DFT results

Q: What does revPBE+D3(BJ) give for zinc-blende lead monotelluride (remark: doubtful: the cell is unstable against strain in DFT)?
A: The elastic constant C11 is 37.55 GPa, the elastic constant C12 is 39.20 GPa and the elastic constant C44 is -11.49 GPa.

Q: What does rigid-ion Morse (force field) give for SnO2 (space group P42/nmc) (remark: doubtful: the cell is unstable against strain in DFT)?
A: The elastic constant C11 is 322.9 GPa, the elastic constant C12 is 210.8 GPa, the elastic constant C13 is 23.71 GPa, the elastic constant C33 is 170.5 GPa and the elastic constant C44 is -14.39 GPa.

Task: estimate the PET-OMAD-S (machine-learned potential) result for InTaO2 (space group R-3m, No. 166).
Answer: elastic constant C11 147.0 GPa, elastic constant C12 79.09 GPa, elastic constant C13 -9.03 GPa, elastic constant C33 11.14 GPa and elastic constant C44 -4.66 GPa

Task: estimate the PET-MAD-S 1.6 (machine-learned potential) result for PbZnSeTe (space group R3m).
Answer: elastic constant C11 50.86 GPa, elastic constant C12 24.85 GPa, elastic constant C13 22.15 GPa, elastic constant C33 45.66 GPa and elastic constant C44 -1.41 GPa

Task: estimate the MACE-MPA-0 (machine-learned potential) result for W2NiAl5 (space group P4/mmm).
Answer: elastic constant C11 189.1 GPa, elastic constant C12 193.8 GPa, elastic constant C13 107.6 GPa, elastic constant C33 311.8 GPa and elastic constant C44 91.31 GPa

Task: estimate the SevenNet-l3i5 (machine-learned potential) result for Ti2YScO6 (space group P3m1, No. 156).
Answer: elastic constant C11 202.1 GPa, elastic constant C12 184.9 GPa, elastic constant C13 98.47 GPa, elastic constant C33 181.1 GPa and elastic constant C44 61.55 GPa

Task: estimate the PBEsol result for Na3SbTe4 (space group Pm-3m) (on the lattice of Ag3SbTe4).
Answer: elastic constant C11 163.8 GPa, elastic constant C12 15.07 GPa and elastic constant C44 -12.26 GPa

Task: estimate the PET-OMat-S (machine-learned potential) result for MoPtSi (space group F-43m).
Answer: elastic constant C11 155.0 GPa, elastic constant C12 179.8 GPa and elastic constant C44 -12.04 GPa

Task: estimate the PET-OMat-S (machine-learned potential) result for Sr2RuBiO6 (space group Fm-3m, No. 225) (remark: not the ground state).
Answer: elastic constant C11 272.0 GPa, elastic constant C12 57.67 GPa and elastic constant C44 -72.38 GPa

Task: estimate the MACE-MPA-0 (machine-learned potential) result for LaCu2PS2 (space group I4/mmm).
Answer: elastic constant C11 91.13 GPa, elastic constant C12 43.47 GPa, elastic constant C13 27.31 GPa, elastic constant C33 83.06 GPa and elastic constant C44 -4.95 GPa

Q: What does PET-OMat-S (machine-learned potential) give for FePd (iron palladium) (space group Pm-3m, No. 221) (remark: not the ground state)?
A: The elastic constant C11 is 80.64 GPa, the elastic constant C12 is 191.7 GPa and the elastic constant C44 is 77.27 GPa.

Task: estimate the r2SCAN+rVV10 result for SnSiC2 (space group P-6m2) (on the lattice of GeSiC2).
Answer: elastic constant C11 607.7 GPa, elastic constant C12 450.6 GPa, elastic constant C13 32.29 GPa, elastic constant C33 37.65 GPa and elastic constant C44 -19.07 GPa

Task: estimate the MACE-MPA-0 (machine-learned potential) result for Ni3CuIn2 (space group P-6m2).
Answer: elastic constant C11 170.8 GPa, elastic constant C12 178.7 GPa, elastic constant C13 50.69 GPa, elastic constant C33 244.6 GPa and elastic constant C44 20.08 GPa

Task: estimate the PBE+D4 result for cubic dicopper selenide.
Answer: elastic constant C11 95.60 GPa, elastic constant C12 97.73 GPa and elastic constant C44 2.91 GPa

Task: estimate the PET-OMat-S (machine-learned potential) result for RuCu2 (space group Fm-3m).
Answer: elastic constant C11 112.9 GPa, elastic constant C12 126.0 GPa and elastic constant C44 -12.67 GPa

Task: estimate the SevenNet-l3i5 (machine-learned potential) result for Co3Cu3Sn2 (space group R-3m, No. 166).
Answer: elastic constant C11 240.3 GPa, elastic constant C12 156.6 GPa, elastic constant C13 115.2 GPa, elastic constant C33 273.9 GPa and elastic constant C44 14.80 GPa

Q: What does PBE give for Nb3VC2 (space group P3m1) (remark: doubtful: the cell is unstable against strain in DFT)?
A: The elastic constant C11 is 402.1 GPa, the elastic constant C12 is 125.8 GPa, the elastic constant C13 is 114.8 GPa, the elastic constant C33 is 417.2 GPa and the elastic constant C44 is -78.58 GPa.

Q: What does PET-OMat-S (machine-learned potential) give for In (space group I4/mmm)?
A: The elastic constant C11 is 55.09 GPa, the elastic constant C12 is 17.08 GPa, the elastic constant C13 is 31.40 GPa, the elastic constant C33 is 47.18 GPa and the elastic constant C44 is 22.01 GPa.
In experiments on it, the C11 is 45.3 GPa (tetragonal, single crystal), the C12 is 39.5 GPa (single crystal, 293 K), the C13 is 41.5 GPa (body-centered tetragonal, single crystal, 298 K, adiabatic), the C33 is 44.4 GPa (single crystal, 293 K) and the C44 is 6.55 GPa (single crystal, 293 K).

Task: estimate the PET-OMAD-S (machine-learned potential) result for MoPdGe (space group P4/nmm, No. 129).
Answer: elastic constant C11 203.5 GPa, elastic constant C12 200.0 GPa, elastic constant C13 125.6 GPa, elastic constant C33 334.2 GPa and elastic constant C44 -43.02 GPa

Task: estimate the PBE result for Ca2GaSbO6 (space group P4/mmm, No. 123) (remark: doubtful: the cell is unstable against strain in DFT).
Answer: elastic constant C11 309.0 GPa, elastic constant C12 82.28 GPa, elastic constant C13 82.43 GPa, elastic constant C33 246.4 GPa and elastic constant C44 -106.9 GPa

Q: What does rev-vdW-DF2 give for SrSnO2 (space group P4mm, No. 99) (remark: doubtful: the cell is unstable against strain in DFT)?
A: The elastic constant C11 is 82.88 GPa, the elastic constant C12 is 105.7 GPa, the elastic constant C13 is 41.95 GPa, the elastic constant C33 is 31.97 GPa and the elastic constant C44 is 27.54 GPa.

Task: estimate the GFN1-xTB (tight binding) result for fcc platinum.
Answer: elastic constant C11 196.5 GPa, elastic constant C12 191.9 GPa and elastic constant C44 -23.32 GPa
In the lab, it shows a C11 of 346.7 GPa (fcc, 298 K), a C12 of 250.7 GPa (cubic, single crystal) and a C44 of 76.5 GPa (single crystal, 300 K).

Q: What does PET-OMat-S (machine-learned potential) give for SnSe (space group P42/mmc) (on the lattice of PtSe)?
A: The elastic constant C11 is 93.01 GPa, the elastic constant C12 is 162.8 GPa, the elastic constant C13 is 197.9 GPa, the elastic constant C33 is 313.1 GPa and the elastic constant C44 is -75.86 GPa.

Q: What does PET-OMat-S (machine-learned potential) give for Fe2CoNi (space group P4/mmm)?
A: The elastic constant C11 is 130.2 GPa, the elastic constant C12 is 151.7 GPa, the elastic constant C13 is 102.5 GPa, the elastic constant C33 is 218.8 GPa and the elastic constant C44 is 101.0 GPa.